4H-silicon carbide, lanthanum replacing carbon (LaC), 4H, C(h) site, q = -1, La off-center, no phonon–carrier scattering, orientational average | PBEsol (partly with r²SCAN force constants) + T-matrix and Boltzmann transport (remark: the same calculation in r2SCAN missed its lab check on dopants that give free carriers; the defect's scattering is probably a little low; rough, as it's largely extrapolated to long waves; from a small supercell, whose images affect the defect strongly) | 300 K lattice thermal conductivity at a defect density of 1E21 cm-3: 32.3 W/(m K)